As1 Ga1, Mo on the Ga site; DFT (r2SCAN); QTAIM charge of the Mo atom with the defect in the +1 charge state 0.94 e; QTAIM charge of the Mo atom with the defect in the -1 charge state 0.69 e
In3AlAs4 [P-43m], Mo on In's site, an ordered alloy; r2SCAN+rVV10; QTAIM charge of the Mo atom with the defect in the +1 charge state 0.96 e
B4 C1 [Cm], Mo interstitial; DFT (r2SCAN); QTAIM charge of the Mo atom with the defect in the +2 charge state 1.09 e; QTAIM charge of the Mo atom with the defect in the +1 charge state 1.02 e; QTAIM charge of the Mo atom with the defect in the 0 charge state 0.86 e; QTAIM charge of the Mo atom with the defect in the -1 charge state 0.87 e; QTAIM charge of the Mo atom with the defect in the -2 charge state 0.82 e
wurtzite BeO [P63mc], Mo interstitial; DFT (r2SCAN) (remark: the guest may have taken a host atom's site); QTAIM charge of the Mo atom with the defect in the +5 charge state 2.54 e; QTAIM charge of the Mo atom with the defect in the +4 charge state 2.16 e
Al7 B1 N8 [Cm], Mo on the B site, alloy with an ordered atomic arrangement; DFT (r2SCAN) (remark: this charge state isn't settled); QTAIM charge of the Mo atom with the defect in the 0 charge state 1.56 e